Computed values

[r2SCAN] triclinic Ra2B2O5 in No. 2: electron density of states mass = 0.43 m_e, effective density of conduction states at 300 K = 7.1e+18 per cm³, distance to the next conduction band = 1.16 eV, hole mass = 3.4 m_e, hole density of states mass = 3.5 m_e, effective density of valence states at 300 K = 1.6e+20 per cm³
[r2SCAN] Cd2RuF8 in C2/m: net magnetic moment = 0.00 μB/atom
[r2SCAN] monoclinic ordered CsHg0.5Zn1.5F6 in No. 12: electrons per atom (filled shells, Cs 5p) = 6.0, band centre from the Fermi level (filled shells, Cs 5p) = -5.45 eV, electrons per atom (filled shells, Hg 5d) = 9.6, band centre from the Fermi level (filled shells, Hg 5d) = -5.12 eV, electrons per atom (filled shells, Zn 3d) = 9.8, band centre from the Fermi level (filled shells, Zn 3d) = -3.79 eV
[r2SCAN] tetragonal YGa2Ge in No. 123: elastic constant (C11) = 119 GPa, elastic constant (C12) = 57.3 GPa, elastic constant (C13) = 53.4 GPa, elastic constant (C33) = 116 GPa, elastic constant (C44) = 38.1 GPa, elastic constant (C66) = 27.3 GPa
[r2SCAN+rVV10] tetragonal Cs2AuHI6 in No. 139: volume = 39.3 Å³/atom
[r2SCAN] orthorhombic KLi2As in No. 59: distance to the next valence band = 0.43 eV
[r2SCAN] Ca3Ni2Ge3 in Cmcm: states at the Fermi level per eV per atom of its element (Ca 3d) = 0.42, states at the Fermi level per eV per atom of its element (Ni 3d) = 0.73, states at the Fermi level per eV per atom of its element (Ge 4s) = 0.032, states at the Fermi level per eV per atom of its element (Ge 4p) = 0.66
[r2SCAN+U+rVV10] tetragonal Rb2MnI5 in No. 107: hole mass (in the ab plane) = 0.23 m_e, hole mass (along c) = 0.98 m_e
[r2SCAN+U] trigonal YFeIrO6 in No. 163: electrons per atom (filled shells, Y 4d) = 1.2, band centre from the valence band top (filled shells, Y 4d) = -3.81 eV, electrons per atom (filled shells, Fe 3d) = 5.6, band centre from the valence band top (filled shells, Fe 3d) = -6.54 eV, electrons per atom (filled shells, Ir 5d) = 6.1, band centre from the valence band top (filled shells, Ir 5d) = -5.25 eV
[r2SCAN] Sr2ZnSi in P21/m: nearest neighbours (Zn–Si) = 2.61 Å, nearest neighbours (Sr–Si) = 3.26 Å, nearest neighbours (Sr–Zn) = 3.26 Å
[r2SCAN+U] monoclinic rubidium vanadium(III) pyrophosphate (RbVP2O7) in No. 14: mean Bader charge (Rb) = 0.90 e, mean Bader charge (V) = 2.09 e, mean Bader charge (P) = 3.88 e, mean Bader charge (O) = -1.54 e
[r2SCAN+rVV10] triclinic C10H15AuClOP in No. 2: mean electron effective mass = 7.40 m_e
[r2SCAN] monoclinic Sr5V2N6 in No. 15: electrons per atom (filled shells, V 3d) = 3.4, band centre from the valence band top (filled shells, V 3d) = -3.40 eV, electrons per atom (filled shells, N 2p) = 4.5, band centre from the valence band top (filled shells, N 2p) = -3.44 eV
[r2SCAN] Hf5CoRu4 in P4/mmm: log moment slope with log volume = 1.87, hydrostatic bulk modulus = 195 GPa
[r2SCAN+U] trigonal RbFePdF6 in No. 149: mean electron effective mass = 24.00 m_e
[r2SCAN+rVV10] tetragonal Ba8Sb5Te in No. 82: mean Bader basin volume (Ba) = 30.5 Å³, mean Bader basin volume (Sb) = 54.8 Å³, mean Bader basin volume (Te) = 52.4 Å³
[r2SCAN] cubic Ti3Ta3N in No. 227: states at the Fermi level per eV per atom of its element (Ti 3d) = 0.99, states at the Fermi level per eV per atom of its element (Ta 5d) = 0.91, states at the Fermi level per eV per atom of its element (N 2p) = 0.12
[r2SCAN + SOC] triclinic FrSbBrF3 in No. 2: valence spin splitting = 0.00 meV, valence spin splitting coefficient α = 0.00 eV Å, conduction spin splitting = 0.00 meV, conduction spin splitting coefficient α = 0.00 eV Å
[r2SCAN] Ti2Ni2CuAl5 in P4/mbm: states at the Fermi level per eV per atom of its element (Ti 3d) = 0.85, states at the Fermi level per eV per atom of its element (Ni 3d) = 0.23, states at the Fermi level per eV per atom of its element (Cu 3d) = 0.052, states at the Fermi level per eV per atom of its element (Al 3p) = 0.15
[r2SCAN] hexagonal Ca7Mg6Si14 in No. 191: resistivity times mean free path along worst axis = 177 ×10⁻¹⁶ Ω m²
[r2SCAN] K2Pu2O7 in C2/c: net magnetic moment = 0.36 μB/atom
[r2SCAN] monoclinic RhPt7B3 in No. 8: permittivity at 633 nm (ε1) = -5.3, permittivity at 633 nm (ε2) = 19
[r2SCAN] trigonal YAcUO6 in No. 163: field gradient Vzz (Y) = 7.81 ×10²¹ V/m², field gradient's asymmetry (Y) = 0.00, field gradient Vzz (Ac) = 6.50 ×10²¹ V/m², field gradient's asymmetry (Ac) = 0.00, field gradient Vzz (U) = 35.7 ×10²¹ V/m², field gradient's asymmetry (U) = 0.00
[r2SCAN+rVV10] triclinic C28H20Cl2F10P2Pt in No. 2: mean Bader charge (Pt) = 0.24 e, mean Bader charge (C) = 0.08 e, mean Bader charge (P) = 1.88 e, mean Bader charge (H) = 0.07 e, mean Bader charge (Cl) = -0.49 e, mean Bader charge (F) = -0.67 e